DFT results

monoclinic Al7 B1 N8 (#8), substitutional Re on the Al site (Re_{Al}), chemically ordered alloy, 4b site, 4 N neighbors, mean bond length 1.90 Å by r²SCAN → Q_Bader(Re), q = +4 2.40 e, Q_Bader(Re), q = +3 2.18 e, Q_Bader(Re), q = +2 1.93 e, Q_Bader(Re), q = +1 1.59 e, Q_Bader(Re), q = -1 0.77 e